DFT results

We ran vdW-DF on MgCdZn2Si2O8 in Pm (remark: doubtful: it includes the strain energy of another functional's geometry) and found that its excess enthalpy over a mechanical mixture of P2/m CdZnSiO4 and P2/m MgZnSiO4 is 8.093 meV atom⁻¹.